DFT results

Within DFT (r2SCAN), Ca$_{3}$P$_{4}$Zn$_{2}$ (C2/m) (evaluated at temperature T = 300 K) is found to have a lattice component of thermal conductivity (κ$_{l}$) of 3.9 W/m·K, an isotope-pure lattice thermal conductivity (LTC) of 3.9 W/m·K, a phonon thermal conductivity for a grain size of 100 nm of 2.8 W/m·K, a lattice thermal diffusivity (D$_{lat}$) of 2.0 mm²/s, a C$_{V}$ of 1.88 MJ/(m³ K) and an anharmonic phonon line width in % of frequency (heat-capacity-weighted average) of 1.9.
SeTe$_{3}$W$_{2}$ (Pm) (evaluated at temperature T = 300 K) was studied in r2SCAN+rVV10 (remark: metallic, and in good metals electrons carry most of the heat; the lattice part leaves out scattering by electrons, so may be too high), where its κ$_{L}$ along a equals 14 W/m·K, its κ$_{lat}$ (b axis) equals 9.3 W/m·K and its c-axis lattice thermal conductivity equals 0.87 W/m·K.
Ca3Ga2N4 (C2/m) (at 600 K) was studied in DFT (r2SCAN), where its lattice component of thermal conductivity (κ$_{l}$) equals 4.8 W/m·K, its isotope-pure lattice thermal conductivity (LTC) equals 4.9 W/m·K, its phonon thermal conductivity for a grain size of 100 nm equals 3.7 W/m·K, its lattice thermal diffusivity (D$_{lat}$) equals 1.8 mm²/s, its C$_{V}$ equals 2.70 MJ/(m³ K) and its anharmonic phonon line width in % of frequency (heat-capacity-weighted average) equals 3.7.
Within r2SCAN+U, monoclinic manganese metavanadate (evaluated at temperature T = 300 K) is found to have a κ$_{L}$ along a of 3.3 W/m·K, a κ$_{lat}$ (b axis) of 6.3 W/m·K and a c-axis lattice thermal conductivity of 3.1 W/m·K.
Fe2(SeO3)3 (P63/m) (at 300 K) was studied in r2SCAN+U, where its lattice component of thermal conductivity (κ$_{l}$) equals 3.2 W/m·K, its isotope-pure lattice thermal conductivity (LTC) equals 3.2 W/m·K, its phonon thermal conductivity for a grain size of 100 nm equals 2.2 W/m·K, its lattice thermal diffusivity (D$_{lat}$) equals 1.4 mm²/s, its C$_{V}$ equals 2.19 MJ/(m³ K) and its anharmonic phonon line width in % of frequency (heat-capacity-weighted average) equals 3.0.
Ca2MgTeO6 (P21/c) (at 300 K) was studied in DFT (r2SCAN), where its lattice component of thermal conductivity (κ$_{l}$) equals 6.3 W/m·K, its isotope-pure lattice thermal conductivity (LTC) equals 6.3 W/m·K, its phonon thermal conductivity for a grain size of 100 nm equals 4.4 W/m·K, its lattice thermal diffusivity (D$_{lat}$) equals 2.3 mm²/s, its C$_{V}$ equals 2.70 MJ/(m³ K) and its anharmonic phonon line width in % of frequency (heat-capacity-weighted average) equals 1.8.
Within DFT (r2SCAN), Ga3AlO6 (P-1) (at 300 K) is found to have a κ$_{L}$ along a of 17 W/m·K, a κ$_{lat}$ (b axis) of 14 W/m·K and a c-axis lattice thermal conductivity of 17 W/m·K.
Mn2SiO4 (Pnma) (at 300 K) was studied in r2SCAN+U, where its lattice component of thermal conductivity (κ$_{l}$) equals 3.9 W/m·K, its isotope-pure lattice thermal conductivity (LTC) equals 3.9 W/m·K, its phonon thermal conductivity for a grain size of 100 nm equals 2.9 W/m·K, its lattice thermal diffusivity (D$_{lat}$) equals 1.5 mm²/s, its C$_{V}$ equals 2.60 MJ/(m³ K) and its anharmonic phonon line width in % of frequency (heat-capacity-weighted average) equals 3.0.
HfMnS$_{5}$Sr$_{2}$ (Cmc2$_{1}$) (evaluated at temperature T = 300 K) was studied in DFT (r2SCAN), where its κ$_{L}$ along a equals 2.5 W/m·K, its κ$_{lat}$ (b axis) equals 0.93 W/m·K and its c-axis lattice thermal conductivity equals 0.87 W/m·K.
Within DFT (r2SCAN), B20-type manganese monogermanide (evaluated at temperature T = 300 K) (remark: metallic, and in good metals electrons carry most of the heat; the lattice part leaves out scattering by electrons, so may be too high) is found to have a lattice component of thermal conductivity (κ$_{l}$) of 3.6 W/m·K, an isotope-pure lattice thermal conductivity (LTC) of 3.6 W/m·K, a phonon thermal conductivity for a grain size of 100 nm of 2.6 W/m·K, a lattice thermal diffusivity (D$_{lat}$) of 1.3 mm²/s, a C$_{V}$ of 2.73 MJ/(m³ K) and an anharmonic phonon line width in % of frequency (heat-capacity-weighted average) of 2.0.
La$_{2}$Ni$_{2}$O$_{5}$ (P4$_{2}$/m) (evaluated at temperature T = 300 K) was studied in r2SCAN+U, where its lattice component of thermal conductivity (κ$_{l}$) equals 10 W/m·K, its isotope-pure lattice thermal conductivity (LTC) equals 10 W/m·K, its phonon thermal conductivity for a grain size of 100 nm equals 5.9 W/m·K, its lattice thermal diffusivity (D$_{lat}$) equals 4.0 mm²/s, its C$_{V}$ equals 2.52 MJ/(m³ K) and its anharmonic phonon line width in % of frequency (heat-capacity-weighted average) equals 1.0.
Within DFT (r2SCAN), CrGaO$_{6}$Pd (P4$_{2}$nm) (evaluated at temperature T = 300 K) is found to have a κ$_{L}$ along a of 15 W/m·K, a κ$_{lat}$ (b axis) of 15 W/m·K and a c-axis lattice thermal conductivity of 21 W/m·K.
Na2CaVO(PO4)2 (Pnma) (at 600 K) was studied in r2SCAN+U, where its lattice component of thermal conductivity (κ$_{l}$) equals 1.6 W/m·K, its isotope-pure lattice thermal conductivity (LTC) equals 1.6 W/m·K, its phonon thermal conductivity for a grain size of 100 nm equals 1.6 W/m·K, its lattice thermal diffusivity (D$_{lat}$) equals 0.52 mm²/s, its C$_{V}$ equals 3.16 MJ/(m³ K) and its anharmonic phonon line width in % of frequency (heat-capacity-weighted average) equals 5.6.
scandium(III) selenide (Fddd) (evaluated at temperature T = 300 K) was studied in DFT (r2SCAN), where its lattice component of thermal conductivity (κ$_{l}$) equals 4.0 W/m·K, its isotope-pure lattice thermal conductivity (LTC) equals 4.1 W/m·K, its phonon thermal conductivity for a grain size of 100 nm equals 2.4 W/m·K, its lattice thermal diffusivity (D$_{lat}$) equals 2.5 mm²/s, its C$_{V}$ equals 1.61 MJ/(m³ K) and its anharmonic phonon line width in % of frequency (heat-capacity-weighted average) equals 1.4.
KY2CuS4 (Cmcm) (at 300 K) was studied in DFT (r2SCAN), where its κ$_{L}$ along a equals 4.5 W/m·K, its κ$_{lat}$ (b axis) equals 2.4 W/m·K and its c-axis lattice thermal conductivity equals 2.7 W/m·K.
Within DFT (r2SCAN), Ru$_{5}$Si$_{3}$ (Pbam) (evaluated at temperature T = 600 K) (remark: metallic, and in good metals electrons carry most of the heat; by r2SCAN, their part is 9.7 W/(m K) at 300 K; the lattice part leaves out scattering by electrons, so may be too high) is found to have a κ$_{L}$ along a of 1.8 W/m·K, a κ$_{lat}$ (b axis) of 2.0 W/m·K and a c-axis lattice thermal conductivity of 2.4 W/m·K.
cadmium oxide (P6$_{3}$/mmc) (evaluated at temperature T = 300 K) was studied in DFT (r2SCAN), where its κ$_{L}$ along a equals 12 W/m·K, its κ$_{lat}$ (b axis) equals 12 W/m·K and its c-axis lattice thermal conductivity equals 21 W/m·K.
Within DFT (r2SCAN), Cu1 Nd2 Rb1 S4 (Cmcm, #63) (600 K) is found to have a lattice component of thermal conductivity (κ$_{l}$) of 1.1 W/m·K, an isotope-pure lattice thermal conductivity (LTC) of 1.1 W/m·K, a phonon thermal conductivity for a grain size of 100 nm of 0.94 W/m·K, a lattice thermal diffusivity (D$_{lat}$) of 0.71 mm²/s, a C$_{V}$ of 1.61 MJ/(m³ K) and an anharmonic phonon line width in % of frequency (heat-capacity-weighted average) of 6.6.
Within r2SCAN+U, iron(III) niobate (C2/m) (evaluated at temperature T = 600 K) is found to have a lattice component of thermal conductivity (κ$_{l}$) of 4.5 W/m·K, an isotope-pure lattice thermal conductivity (LTC) of 4.5 W/m·K, a phonon thermal conductivity for a grain size of 100 nm of 3.5 W/m·K, a lattice thermal diffusivity (D$_{lat}$) of 1.5 mm²/s, a C$_{V}$ of 2.98 MJ/(m³ K) and an anharmonic phonon line width in % of frequency (heat-capacity-weighted average) of 5.3.
InRbS$_{2}$ (I4/mcm) (evaluated at temperature T = 300 K) was studied in r2SCAN+rVV10, where its κ$_{L}$ along a equals 2.2 W/m·K, its κ$_{lat}$ (b axis) equals 2.2 W/m·K and its c-axis lattice thermal conductivity equals 5.8 W/m·K.
ZnInGaSe4 (I-4) (at 300 K) was studied in r2SCAN+rVV10, where its κ$_{L}$ along a equals 6.3 W/m·K, its κ$_{lat}$ (b axis) equals 6.3 W/m·K and its c-axis lattice thermal conductivity equals 6.2 W/m·K.
double perovskite calcium orthotellurate (evaluated at temperature T = 600 K) was studied in DFT (r2SCAN), where its lattice component of thermal conductivity (κ$_{l}$) equals 1.9 W/m·K, its isotope-pure lattice thermal conductivity (LTC) equals 1.9 W/m·K, its phonon thermal conductivity for a grain size of 100 nm equals 1.7 W/m·K, its lattice thermal diffusivity (D$_{lat}$) equals 0.64 mm²/s, its C$_{V}$ equals 2.97 MJ/(m³ K) and its anharmonic phonon line width in % of frequency (heat-capacity-weighted average) equals 6.7.
In$_{2}$Mg$_{3}$Se$_{6}$ (R3) (evaluated at temperature T = 300 K) was studied in r2SCAN+rVV10, where its lattice component of thermal conductivity (κ$_{l}$) equals 3.4 W/m·K, its isotope-pure lattice thermal conductivity (LTC) equals 3.5 W/m·K, its phonon thermal conductivity for a grain size of 100 nm equals 1.9 W/m·K, its lattice thermal diffusivity (D$_{lat}$) equals 2.5 mm²/s, its C$_{V}$ equals 1.40 MJ/(m³ K) and its anharmonic phonon line width in % of frequency (heat-capacity-weighted average) equals 1.3.
Within DFT (r2SCAN), tilasite (AsCaFMgO$_{4}$) (evaluated at temperature T = 300 K) is found to have a κ$_{L}$ along a of 2.6 W/m·K, a κ$_{lat}$ (b axis) of 2.3 W/m·K and a c-axis lattice thermal conductivity of 2.2 W/m·K.
Within DFT (r2SCAN), GdO$_{6}$Y$_{3}$ (C2) (evaluated at temperature T = 300 K) is found to have a lattice component of thermal conductivity (κ$_{l}$) of 9.8 W/m·K, an isotope-pure lattice thermal conductivity (LTC) of 9.9 W/m·K, a phonon thermal conductivity for a grain size of 100 nm of 4.6 W/m·K, a lattice thermal diffusivity (D$_{lat}$) of 4.4 mm²/s, a C$_{V}$ of 2.23 MJ/(m³ K) and an anharmonic phonon line width in % of frequency (heat-capacity-weighted average) of 1.4.
Within DFT (r2SCAN), OSe$_{2}$VY (C2/m) (evaluated at temperature T = 600 K) is found to have a lattice component of thermal conductivity (κ$_{l}$) of 1.7 W/m·K, an isotope-pure lattice thermal conductivity (LTC) of 1.7 W/m·K, a phonon thermal conductivity for a grain size of 100 nm of 1.5 W/m·K, a lattice thermal diffusivity (D$_{lat}$) of 0.75 mm²/s, a C$_{V}$ of 2.24 MJ/(m³ K) and an anharmonic phonon line width in % of frequency (heat-capacity-weighted average) of 4.7.
Within DFT (r2SCAN), AgGaSiS4 (I-4) (at 600 K) is found to have a κ$_{L}$ along a of 1.3 W/m·K, a κ$_{lat}$ (b axis) of 1.3 W/m·K and a c-axis lattice thermal conductivity of 1.3 W/m·K.
ILaNiO$_{6}$ (P312) (evaluated at temperature T = 300 K) was studied in DFT (r2SCAN), where its κ$_{L}$ along a equals 6.2 W/m·K, its κ$_{lat}$ (b axis) equals 6.2 W/m·K and its c-axis lattice thermal conductivity equals 6.2 W/m·K.
KSbSn (P6$_{3}$mc) (evaluated at temperature T = 300 K) was studied in r2SCAN+rVV10, where its κ$_{L}$ along a equals 2.7 W/m·K, its κ$_{lat}$ (b axis) equals 2.7 W/m·K and its c-axis lattice thermal conductivity equals 1.6 W/m·K.
iron(II) sulfide (Cmme) (evaluated at temperature T = 600 K) was studied in r2SCAN+rVV10, where its κ$_{L}$ along a equals 7.8 W/m·K, its κ$_{lat}$ (b axis) equals 8.8 W/m·K and its c-axis lattice thermal conductivity equals 1.2 W/m·K.
Within DFT (r2SCAN), Mg$_{4}$N$_{4}$Zr (P-1) (evaluated at temperature T = 300 K) is found to have a κ$_{L}$ along a of 6.7 W/m·K, a κ$_{lat}$ (b axis) of 7.0 W/m·K and a c-axis lattice thermal conductivity of 6.2 W/m·K.
NaP$_{2}$ (C2/m) (evaluated at temperature T = 600 K) was studied in DFT (r2SCAN), where its κ$_{L}$ along a equals 0.71 W/m·K, its κ$_{lat}$ (b axis) equals 3.0 W/m·K and its c-axis lattice thermal conductivity equals 0.81 W/m·K.